compound; space group; theory; minimum Pd–Pd interatomic distance [angstrom]; dNN(Y–Pd) [angstrom]
hexagonal Y3Pd5 intermetallic; P-62m, No. 189; DFT (r2SCAN); 2.77; 2.92